Simulation summary

bcc Mo(100) roughened by 0.25 monolayer of its own atoms on random lattice sites (mean of 2 samples, 159 Å² surface cell) was studied in DFT (r2SCAN) (remark: not checked against measurements; the bare face reconstructs in this cell), where its share of surface-reflected electrons that conserve k∥ equals 0.48 and its interband reflection fraction for electrons equals 0.42.

fcc Ir(100) with 7.6 N atoms per nm², deposited at random and annealed (mean of 2 samples, 118 Å² surface cell) was studied in DFT (r2SCAN) (remark: not checked against measurements), where its share of surface-reflected electrons that conserve k∥ equals 0.26 and its interband reflection fraction for electrons equals 0.48.

Pnma Rh2Si(010) with one adsorbed F atom per cell (80 Å² surface cell) was studied in DFT (r2SCAN) (remark: not checked against measurements; a wider cell would probably scatter more), where its share of surface-reflected electrons that conserve k∥ equals 0.67 and its interband reflection fraction for electrons equals 0.51.

MnP-type NiSi(010) with one Cl adatom per surface cell (114 Å² surface cell) was studied in DFT (r2SCAN) (remark: not checked against measurements), where its share of surface-reflected electrons that conserve k∥ equals 0.75 and its interband reflection fraction for electrons equals 0.33.